DFT results

According to DD-PBE0 on HSE06 geometries, a substitutional Ag impurity at the Si site in 4H-CSi (4H polytype, charge -1, spin 1, on the hexagonal site of Si, about C3v symmetry, nucleus: Si with 4 C at 1.83 to 1.89 Å, 1.83 Å from the atom with the most spin, mean of 3 alike) (remark: the isotropic part lacks core polarization) has an isotropic ²⁹Si hyperfine coupling a of 8.90 MHz and an axial ²⁹Si hyperfine coupling b (A∥ = a + 2b) of 0.17 MHz.
According to r2SCAN on HSE06 geometries, the N-Bi pair (N<sub>i</sub>–Bi<sub>Si</sub>) in Si (charge +1, spin 1/2, about Cs symmetry, nucleus: Si with 4 Si at 2.34 to 2.36 Å, 3.73 Å from the atom with the most spin, mean of 2 alike) (remark: sensitive to the k-mesh; the isotropic part lacks core polarization) has an isotropic ²⁹Si hyperfine coupling a of -22.3 MHz and an axial ²⁹Si hyperfine coupling b (A∥ = a + 2b) of -3.39 MHz.
At the PBEsol on HSE06 geometries level, Al on Si's site next to Al on Si's site in beta-Si3N4 (P63/m) (charge -1, spin 1/2, about Cs symmetry, nucleus: Si with 4 N at 1.69 to 1.75 Å, 4.32 Å from the atom with the most spin, mean of 2 alike) (remark: the isotropic part lacks core polarization) shows an isotropic ²⁹Si hyperfine coupling a of 1.26 MHz and an axial ²⁹Si hyperfine coupling b (A∥ = a + 2b) of -0.12 MHz.
At the r2SCAN on HSE06 geometries level, a substitutional vanadium impurity at the Hf site in HfO<sub>4</sub>Si (No. 141) (charge 0, spin 1/2, about D2d symmetry, nucleus: Si with 4 O at 1.63 Å, 3.55 Å from the atom with the most spin, mean of 4 alike) (remark: the isotropic part lacks core polarization) shows an isotropic ²⁹Si hyperfine coupling a of 1.31 MHz and an axial ²⁹Si hyperfine coupling b (A∥ = a + 2b) of 0.21 MHz.
According to PBEsol on HSE06 geometries, the Hf-B pair (Hf<sub>Si</sub>–B<sub>Si</sub>) in alpha-quartz O<sub>2</sub>Si (No. 154) (charge 0, spin 1/2, about C1 symmetry, nucleus: Si with 4 O at 1.60 to 1.61 Å, 4.26 Å from the atom with the most spin) (remark: the isotropic part lacks core polarization) has an isotropic ²⁹Si hyperfine coupling a of -1.74 MHz and an axial ²⁹Si hyperfine coupling b (A∥ = a + 2b) of -0.28 MHz.
At the PBEsol on HSE06 geometries level, the Ti-Si pair (Ti<sub>Ga</sub>–Si<sub>Ga</sub>) in monoclinic Ga<sub>2</sub>O<sub>3</sub> (charge +1, spin 1/2, on the Ga site with 4 O at a mean 1.84 Å and the Ga site with 6 O at a mean 2.00 Å, about Cs symmetry, nucleus: Si with 4 O at 1.64 to 1.65 Å, part of the defect, 3.31 Å from the atom with the most spin) (remark: the isotropic part lacks core polarization) shows an isotropic ²⁹Si hyperfine coupling a of -5.17 MHz and an axial ²⁹Si hyperfine coupling b (A∥ = a + 2b) of -0.30 MHz.
At the r2SCAN on HSE06 geometries level, the O-F pair (O<sub>i</sub>–F<sub>i</sub>) in zincblende Si<sub>0.5</sub>Ge<sub>0.5</sub> (an ordered alloy, charge 0, spin 1/2, about Cs symmetry, nucleus: Si with 1 O at 1.62 Å, 1 F at 1.69 Å and 2 Ge at 2.37 Å, 2.85 Å from the atom with the most spin) (remark: this charge is never the stable one; sensitive to the k-mesh; the isotropic part lacks core polarization) shows an isotropic ²⁹Si hyperfine coupling a of 7.79 MHz and an axial ²⁹Si hyperfine coupling b (A∥ = a + 2b) of -4.73 MHz.
According to r2SCAN on HSE06 geometries, the N-F pair (N<sub>O</sub>–F<sub>O</sub>) in N<sub>2</sub>OSi<sub>2</sub> (No. 36) (charge +1, spin 1/2, about Cs symmetry, nucleus: Si with 4 N at 1.70 to 1.74 Å, 1.7 Å from the atom with the most spin, mean of 2 alike) (remark: the isotropic part lacks core polarization) has an isotropic ²⁹Si hyperfine coupling a of 33.6 MHz and an axial ²⁹Si hyperfine coupling b (A∥ = a + 2b) of -0.81 MHz.
According to PBEsol on HSE06 geometries, the Si-Ca pair (Si<sub>Hf</sub>–Ca<sub>Hf</sub>) in baddeleyite-type HfO<sub>2</sub> (charge -1, spin 1/2, about C1 symmetry, nucleus: Si with 5 O at 1.67 to 1.84 Å, part of the defect, 1.73 Å from the atom with the most spin) (remark: this charge is never the stable one; the isotropic part lacks core polarization) has an isotropic ²⁹Si hyperfine coupling a of 17.5 MHz and an axial ²⁹Si hyperfine coupling b (A∥ = a + 2b) of -0.45 MHz.
According to r2SCAN on HSE06 geometries, the Si-C pair (Si<sub>B</sub>–C<sub>B</sub>) in zincblende BN (charge +1, spin 1/2, about Cs symmetry, nucleus: Si with 4 N at 1.63 to 1.69 Å, part of the defect, 2.84 Å from the atom with the most spin) (remark: this charge is never the stable one; the isotropic part lacks core polarization) has an isotropic ²⁹Si hyperfine coupling a of 6.37 MHz and an axial ²⁹Si hyperfine coupling b (A∥ = a + 2b) of 0.61 MHz.
At the r2SCAN on HSE06 geometries level, the Y-F pair (Y<sub>Zr</sub>–F<sub>O</sub>) in O<sub>4</sub>SiZr (No. 141) (charge +1, spin 1/2, about C1 symmetry, nucleus: Si with 4 O at 1.62 to 1.66 Å, 3.03 Å from the atom with the most spin) (remark: the isotropic part lacks core polarization) shows an isotropic ²⁹Si hyperfine coupling a of 13.0 MHz and an axial ²⁹Si hyperfine coupling b (A∥ = a + 2b) of -0.45 MHz.
At the DD-PBE0 on HSE06 geometries level, the Si-Al pair (Si<sub>Zr</sub>–Al<sub>Zr</sub>) in monoclinic O<sub>2</sub>Zr (No. 14) (charge 0, spin 1/2, about C1 symmetry, nucleus: Si with 4 O at 1.64 to 1.66 Å, part of the defect, 2.89 Å from the atom with the most spin) (remark: a lower, rearranged state exists; the isotropic part lacks core polarization) shows an isotropic ²⁹Si hyperfine coupling a of 18.1 MHz and an axial ²⁹Si hyperfine coupling b (A∥ = a + 2b) of -0.63 MHz.